Simulation summary

| compound | case | method | remark | result |
|---|---|---|---|---|
| bare Mo(110) surface | reaction [C6H5N]H* + InCp → [C6H5N]In* + CpH (InCp = (cyclopentadienyl)indium) at a full inhibitor layer of aniline (bound by aniline → C6H6N* + ½ H2; 2.6 per nm²), simulation cell cross-section 1.54 nm² | optB88-vdW//r²SCAN+rVV10 | not checked against measurements | reaction energy from the separated reactants to the adsorbed products 0.26 eV; reaction energy to the fully separated products, referenced to the separated reactants 0.84 eV |
| a-HfO2 slab with 6.7 surface OH per nm² | reaction O-H* + Hf(NMe2)4 → O-Hf(NMe2)3* + HNMe2 (Hf(NMe2)4 = tetrakis(dimethylamido)hafnium) at a full inhibitor layer of dichlorodimethylsilane (bound by SiMe2Cl2 + H* → SiC2H6Cl* + HCl; 3.3 per nm²), simulation cell cross-section 1.19 nm² | r²SCAN+rVV10 | not checked against measurements; a surface atom is drawn up, over an unknown barrier; one patch of a glass that a learned potential made | reaction energy from the separated reactants to the adsorbed products 0.88 eV; reaction energy to the fully separated products, referenced to the separated reactants 1.33 eV |
| amorphous Si3N4 surface with 4.3 NH2 nm⁻² and 4.3 NH nm⁻² | reaction N-H* + Ru(EtCp)2 → N-Ru(EtCp)* + EtCpH (Ru(EtCp)2 = bis(ethylcyclopentadienyl)ruthenium) at a full inhibitor layer of (3-aminopropyl)triethoxysilane (bound by APTES → SiC9H22NO3* + H*; 1.7 per nm²), simulation cell cross-section 1.16 nm² | optB88-vdW//r²SCAN+rVV10 | not checked against measurements; its edge-sharing tetrahedra may be unusually reactive; one patch of a glass that a learned potential made; the reference layer relaxed to a lower form; the slab has a lower form | reaction energy from the separated reactants to the adsorbed products 1.15 eV |
| amorphous MoO3 with 4.1 OH per nm² (a model of molybdenum's native oxide) | reaction O-H* + MoCl5 → O-MoCl4* + HCl at a full inhibitor layer of (dimethylamino)trimethylsilane (bound by SiMe3(NMe2) + H* → SiC3H9* + C2H7N; 2.7 per nm²), 1.46 nm² cell | r²SCAN+rVV10 | not checked against measurements; a product has no bond to the surface, and might desorb; a surface atom is drawn up, over an unknown barrier; an electron may have moved between the precursor and the surface; its electronic state is in doubt; may be too low, as electrons probably enter the slab's coarsely sampled conduction band; one patch of a glass that a learned potential made | reaction energy to the fully separated products, referenced to the separated reactants -0.68 eV |
| bare Ir(111) | reaction Hf(NMe2)4 → C8H23HfN4* + H* (by C-H scission; Hf(NMe2)4 = tetrakis(dimethylamido)hafnium), 1.02 nm² cell | r²SCAN+rVV10 | not checked against measurements | ΔE, separated reactants → adsorbed products, annealed surface -4.52 eV |
| Al2O3 (amorphous, 7.2 surface F per nm²) | reaction Ru(dmbd)(CO)3 → Ru(dmbd)(CO)2* + CO (Ru(dmbd)(CO)3 = tricarbonyl(2,3-dimethylbutadiene)ruthenium), simulation cell cross-section 1.11 nm² | optB88-vdW//r²SCAN+rVV10 | not checked against measurements; one patch of a glass that a learned potential made; the slab has a lower form | reaction energy from the separated reactants to the adsorbed products 0.03 eV; reaction energy to the fully separated products, referenced to the separated reactants 0.26 eV; gaseous product desorption energy 0.23 eV |
| bare Ru(0001) surface | reaction Co(CO)3(NO) → Co(CO)2(NO)* + CO* at a full inhibitor layer of (dimethylamino)trimethylsilane (bound by SiMe3(NMe2) → SiC5H14N* + ½ H2; 1.9 per nm²), simulation cell cross-section 1.57 nm² | optB88-vdW//r²SCAN+rVV10 | not checked against measurements; the inhibitors move aside, over an unknown barrier | reaction energy from the separated reactants to the adsorbed products -3.07 eV |
| a-SiO2 slab with 4.1 surface OH per nm² | reaction C4H7O2* + H2O → nPrCOOH + OH* at a full inhibitor layer of butanoic acid (bound by nPrCOOH + OH* → C4H7O2* + H2O; 3.4 per nm²), simulation cell cross-section 1.45 nm² | rev-vdW-DF2//r²SCAN+rVV10 | r2SCAN+rVV10 missed its lab check on layers' densities and losses; one patch of a glass that a learned potential made; the slab has a lower form | reaction energy from the separated reactants to the adsorbed products -0.77 eV; reaction energy to the fully separated products, referenced to the separated reactants 0.31 eV; overall energy change from isolated reactants to isolated products (with annealing of the surface) 0.13 eV; gaseous product desorption energy 1.08 eV |
| bare W(110) surface | reaction Si(OH)(OtBu)3 → Si(OH)(OtBu)2* + OtBu* (Si(OH)(OtBu)3 = tris(tert-butoxy)(hydroxy)silane) at a full inhibitor layer of (dimethylamino)trimethylsilane (bound by SiMe3(NMe2) → SiC5H14N* + ½ H2; 2.0 per nm²), less one molecule per cell,, simulation cell cross-section 1.48 nm² | optB88-vdW//r²SCAN+rVV10 | not checked against measurements | reaction energy from the separated reactants to the adsorbed products -0.24 eV |
| pristine TiN(100) | reaction ZrCl4 → ZrCl3* + Cl* at a full inhibitor layer of aniline (bound by aniline → C6H6N* + ½ H2; 4.5 per nm²), less one molecule per cell,, simulation cell cross-section 1.78 nm² | r²SCAN+rVV10 | not checked against measurements; its electronic state is in doubt | reaction energy from the separated reactants to the adsorbed products -1.30 eV |
| AlN(0001), with NH2 on three in four of the top Al atoms and NH3 on the rest, carrying the product of N-H* + RuCp2 → N-Ru(C5H5)* + CpH | reaction Ru(C5H5)* + H2 → RuH* + CpH, simulation cell cross-section 1.00 nm² | optB88-vdW//r²SCAN+rVV10 | not checked against measurements; a structure isn't fully relaxed; the polar slab has an unscreened field; the reference surface relaxed to a lower form | reaction energy to the fully separated products, referenced to the separated reactants 3.25 eV; gaseous product desorption energy 2.26 eV |
| amorphous WO3 with 4.1 OH per nm² (a model of tungsten's native oxide), carrying the product of Ru(PhEt)(Et-chd) → Ru(PhEt)* + Et-chd | reaction Ru(PhEt)* + H2 → RuH(PhEt·H)*, 1.46 nm² cell | HSE06-D3(BJ)//r²SCAN+rVV10 | not checked against measurements; its electronic state is in doubt; one patch of a glass that a learned potential made; the precursor's own reaction is doubtful | reaction energy from the separated reactants to the adsorbed products 0.19 eV |